r²SCAN+rVV10 with HSE06 band edges run on monolayer PtTe2 on Nb(110) (remark: the sheet didn't stay whole; this method failed a lab check: a barrier's change between two contacts, against spectra) finished: electron barrier = 1.04 eV, hole barrier = -0.384 eV
r²SCAN+rVV10 with HSE06 band edges run on monolayer PtS2 on NiSi2(111) (remark: this method failed a lab check: a barrier's change between two contacts, against spectra) finished: electron barrier = 0.956 eV, hole barrier = 1.69 eV
r²SCAN+rVV10 run on hexagonal ZnO(10-10) with an orthorhombic TiSi(210) overlayer (remark: this method failed a lab check: work of separation) finished: work of separation = 1.85 J/m²
r²SCAN+rVV10 run on tetragonal ZnSiAs2(110) with a hexagonal C(0001) overlayer (remark: this method failed a lab check: work of separation) finished: work of separation = 0.249 J/m²
r²SCAN+rVV10 with HSE06 band edges run on hexagonal WS2(0001) grown on 2H delafossite AgAlO2(10-10) finished: valence offset (film less substrate) = 1.05 eV, conduction offset (film less substrate) = -0.326 eV
r²SCAN+rVV10 run on hexagonal close-packed Os(0001) with a cubic Yb(111) overlayer finished: work of separation = 3.61 J/m², shortest distance across = 2.71 Å, contact potential = -2.41 eV
r²SCAN+rVV10 run on Au(111) on a Ti-terminated Ti2SC(0001) (211 MAX structure) substrate finished: work of separation = 4.02 J/m², work of adhesion (at most twice the metal's surface energy) = 2.45 J/m², contact angle = 0 degrees, spacing = 2.35 Å
r²SCAN+rVV10 run on hexagonal WSe2(0001) with a cubic TiN(100) overlayer finished: shortest distance across = 2.98 Å, interface dipole = -1.23 eV
r²SCAN+rVV10 with HSE06 band edges run on orthorhombic LaOS(110) grown on hexagonal GaS(0001) finished: valence offset (film less substrate) = 1.94 eV, conduction offset (film less substrate) = 2.17 eV
r²SCAN+rVV10 run on Fm-3m SrTe(100) on Fm-3m Mg2Sn(110), fit 2 finished: work of separation = 0.424 J/m², shortest distance across = 2.96 Å, interface dipole = -0.765 eV
r²SCAN+rVV10 run on Au(111) on a BaWO4(101) (scheelite structure) substrate finished: spacing = 2.64 Å
r²SCAN+rVV10 run on Au(001) on a SnO2(110) (rutile structure) substrate finished: spacing = 1.82 Å
r²SCAN+rVV10 with HSE06 band edges run on cubic ZnS(110) grown on α-CaF2(110) finished: valence offset (film less substrate) = 3.96 eV, conduction offset (film less substrate) = -2.13 eV
r²SCAN+rVV10 run on face-centered cubic Au(100) with a cubic TmMg(100) overlayer, lattice match 3 finished: shortest distance across = 2.64 Å
G0W0 with spin-orbit coupling run on MgHgSn2P4 in I-4 finished: computed band gap = 1.30 eV
r²SCAN+rVV10 run on GaSe(0001) [P63/mmc] with a cubic LaCd(100) overlayer, lattice match 2 finished: shortest distance across = 2.79 Å, interface dipole = -2.11 eV
r²SCAN+rVV10 run on I4/mmm Ba2ZnN2(110) on I-42d CdSnAs2(101) finished: work of separation = 1.19 J/m², shortest distance across = 1.95 Å, interface dipole = -2.34 eV
r²SCAN+rVV10 run on Ru(0001) on a Na2O(111) (antifluorite structure) substrate finished: spacing = 2.96 Å
r²SCAN+rVV10 with HSE06 band edges run on trigonal La2O3(0001) grown on tetragonal Li2CN2(213) finished: valence offset (film less substrate) = -0.798 eV, conduction offset (film less substrate) = -0.442 eV
r²SCAN+rVV10 run on orthorhombic HfSi2(021) with a face-centered cubic Al(111) overlayer finished: work of separation = 1.93 J/m², shortest distance across = 2.42 Å, contact potential = -0.837 eV
HSE06 + spin-orbit coupling run on junction between Si0.125Ge0.875 and Si0.9375Ge0.03125Sn0.03125, (001) orientation, at the in-plane lattice constant of Si0.75Ge0.25 finished: electron barrier from the first layer into the second = -0.396 eV, hole barrier from the first layer into the second = 0.726 eV, computed first layer's gap = 0.654 eV, computed second layer's gap = 0.985 eV
r²SCAN+rVV10 with HSE06 band edges run on Fdd2 PtF4(010) on P63mc BeO(0001)A finished: valence offset (film less substrate) = 2.08 eV, conduction offset (film less substrate) = -4.21 eV
r²SCAN+rVV10 with HSE06 band edges run on P-3m1 Ta2C(10-10) on Pbcn BiVO4(010) (remark: this method failed a lab check: a barrier's change between two metals on one substrate) finished: electron barrier = 0.296 eV, hole barrier = 3.25 eV
r²SCAN+rVV10 run on hexagonal NdGa2(10-11) with a tetragonal Sn(100) overlayer finished: work of separation = 1.51 J/m², shortest distance across = 2.76 Å, contact potential = 0.132 eV
r²SCAN+rVV10 run on cubic SrF2(110) with a cubic RhSi(110) overlayer (remark: this method failed a lab check: work of separation) finished: work of separation = 0.541 J/m²
r²SCAN+rVV10 run on trigonal Mg4Ta2O9(0001) with an orthorhombic RuP2(010) overlayer finished: work of separation = 0.502 J/m², shortest distance across = 2.73 Å, interface dipole = 0.185 eV
r²SCAN+rVV10 run on cubic InP(110) with a cubic SrF2(110) overlayer finished: work of separation = 0.762 J/m², shortest distance across = 2.24 Å, interface dipole = -2.03 eV
r²SCAN+rVV10 run on tetragonal SnO2(101) with a trigonal SrMg2Bi2(0001) overlayer, lattice match 3 finished: work of separation = 1.47 J/m², shortest distance across = 1.92 Å, interface dipole = -1.85 eV
r²SCAN+rVV10 with HSE06 band edges run on cubic Ar(100) grown on orthorhombic SrBi2Ta2O9(100) finished: valence offset (film less substrate) = -2.63 eV, conduction offset (film less substrate) = 4.05 eV
r²SCAN+rVV10 with HSE06 band edges run on orthorhombic AlGaN2(010) [wurtzite (10-10)] grown on cubic Sc2O3(100) finished: valence offset (film less substrate) = 1.03 eV, conduction offset (film less substrate) = -0.264 eV
r²SCAN+rVV10 run on orthorhombic SrGa2Te4(010) with a hexagonal InN(10-10) overlayer finished: work of separation = 0.910 J/m², shortest distance across = 2.49 Å, interface dipole = 1.28 eV
r²SCAN+rVV10 with HSE06 band edges run on tetragonal WO3(001) grown on monoclinic AlGa3N4(010) [wurtzite (11-20)] finished: valence offset (film less substrate) = -1.66 eV, conduction offset (film less substrate) = -3.73 eV